Simulation summary

clean (110) facet of W, tetrakis(dimethylamido)hafnium adsorbed on a full inhibitor layer of methanethiol (bound by MeSH → CH3S* + ½ H2; 8.1 per nm²), lateral cell area: 1.48 nm²
functional: r2SCAN+rVV10
shortest distance from the molecule's H to an inhibitor's H: 2.20 Å
height of the precursor's Hf above the undisturbed layer's top heavy atom: 3.9 Å
net Bader charge of the adsorbed molecule: 0.00 e